Calculated properties

Compound; Symmetry; Functional; Lowest optical phonon at the zone centre (negative if imaginary) [cm⁻¹]
Al5P4As; R3m; DFT (PBE); 62.91
CdZnNCl; R3m; MACE-MPA-0 (machine-learned potential); 58.53
IrRh₂Sn; I4/mmm; PET-MAD-S 1.6 (machine-learned potential); 113.5
SnSi₅C₆; P31m; SevenNet-l3i5 (machine-learned potential); 175.7
ordered Zr₀.₂Ti₀.₈N; Immm; PET-MAD-S 1.6 (machine-learned potential); 153.1
LaCu₂InO₄; C2/m; r2SCAN meta-GGA; 70.55
PdNiGe; Pmn2₁; PET-OMat-S (machine-learned potential); 53.96
ordered Hf₀.₅Ti₀.₅NiSn; Pmn2₁; PET-OMat-S (machine-learned potential); 81.43